Calculated properties

According to rev-vdW-DF2//r2SCAN+rVV10, the reaction O-[C3H9Si]* + TiI4 → O-TiI3* + [C3H9Si]I at a full inhibitor layer of (dimethylamino)trimethylsilane (bound by SiMe3(NMe2) + H* → SiC3H9* + C2H7N; 2.8 per nm²) on amorphous SiO2 with 4.1 OH per nm² (1.45 nm² cell) (remark: not checked against measurements; one patch of a glass that a learned potential made; the slab has a lower form) has a ΔE‡ relative to the separated reactants of 2.07 eV, a barrier height measured from the adsorbed state of 2.49 eV, a reaction energy with the products still adsorbed, referenced to the separated reactants of 0.63 eV and a ΔE_rxn (separated reactants → separated products) of 0.05 eV. According to RPBE//r2SCAN+rVV10, the reaction C4H10N* + H2 → BuNH2 + H* at a full inhibitor layer of butylamine (bound by BuNH2 → C4H10N* + ½ H2; 2.5 per nm²) on bare (0001) face of ruthenium (lateral cell area: 1.57 nm²) (remark: r2SCAN+rVV10 missed its lab check on layers' densities and losses; a lower path may exist) has a ΔE‡ relative to the separated reactants of 0.57 eV and a maximum activation energy from any minimum along the reaction path of 0.32 eV. According to transition-state theory on r2SCAN+rVV10, tetrakis(dimethylamido)hafnium adsorbed on a full inhibitor layer of p-toluidine (bound by toluidine + OH* → C7H8N* + H2O; 4.2 per nm²), less one molecule per cell, on a-HfO₂ (6.7 OH/nm²) (cell footprint 1.19 nm², gas pressure set to 10 Pa) (remark: not checked against measurements; one patch of a glass that a learned potential made; with estimated vibrations) has a log10 θ_eq of the intact molecule at 250 °C, neglecting reactions of -7.0. At the transition-state theory on optB88-vdW//r2SCAN+rVV10 level, Mo(CO)6 adsorbed on a full inhibitor layer of trichloro(propyl)silane (bound by Si(nPr)Cl3 → SiC3H7Cl2* + Cl*; 1.7 per nm²) on bare (100) face of TiN (lateral cell area: 1.78 nm²) (remark: not checked against measurements; with estimated vibrations) shows an Arrhenius activation energy for molecular desorption (250 °C) of 1.15 eV, a decadic logarithm of the molecular desorption rate constant in s⁻¹ at 150 °C of 5.2, a decadic logarithm of the molecular desorption rate constant in s⁻¹ at 250 °C of 7.8 and a decadic logarithm of the molecular desorption rate constant in s⁻¹ at 350 °C of 9.6. At the optB88-vdW//r2SCAN+rVV10 level, the reaction Mo(PhEt)2 → C16H19Mo* + H* (by C-H scission; Mo(PhEt)2 = bis(ethylbenzene)molybdenum) at a full inhibitor layer of butanethiol (bound by BuSH → C4H9S* + ½ H2; 6.1 per nm²), less one molecule per cell, on bare W(110) (1.48 nm² cell) (remark: not checked against measurements; a structure isn't fully relaxed; an unconfirmed saddle; the reference layer relaxed to a lower form) shows a ΔE‡ relative to the separated reactants of 1.01 eV and a TS energy on the inhibited surface relative to that on the uninhibited surface, each at its best site of 3.90 eV. At the r2SCAN+rVV10 level, the reaction RuO4 → RuO3* + O* at a full inhibitor layer of isopropanol (bound by iPrOH → C3H7O* + ½ H2; 3.4 per nm²) on bare (111) face of copper (lateral cell area: 1.48 nm²) (remark: the inhibitors move aside, over an unknown barrier) shows a reacting Ru–O bond distance at the saddle point of 2.47 Å, a reacting Ru–Cu bond distance at the saddle point of 2.86 Å and a reacting O–Cu bond distance at the saddle point of 1.95 Å.